Computed values

At the DFT (PBE) level, CoNiSi4 (space group C2/m, monoclinic) shows a D(E) averaged from about 0.4 eV below to about 0.4 eV above E_F of 0.199 states/eV per atom.

According to DFT-LDA, AgCuCr2Se4 (space group Cm) (+3% biaxial strain in the (001) plane) has a magnetic moment of 0.7 Bohr magnetons per atom.

At the revTPSS level, MnH2O2 (space group P-3m1, trigonal) (using the MgH2O2 cell parameters) shows a magnetic moment of 1.0 Bohr magnetons per atom.

According to rVV10, MnCoCl2Br2 (space group C2/m) (remark: not the ground state) has a minimum optical phonon frequency ω_min at the Γ point (imaginary modes negative) of 67.76 cm-1.

At the Tersoff (force field) level, Ge2Si (space group P3m1) (-1.5% uniaxial strain along [11-20]) shows a mean atomic volume of 22 Å³/atom.

According to HSE06@PBE, LiSbO2 (space group R-3m, rhombohedral) has a theoretical energy band gap of 1.4 eV.

At the DFT (PBEsol) level, CuFeCl4 (space group Cmmm, orthorhombic) shows a magnetic moment of 0.7 Bohr magnetons per atom.

At the GFN1-xTB (tight binding) level, InAl4P2As3 (space group R3m, rhombohedral) (+2% strain applied along the [0001] axis) shows a ΔE vs. the undeformed cell of 2.815 meV per atom and a uniaxial normal stress (compression negative) of 2.010 GPa.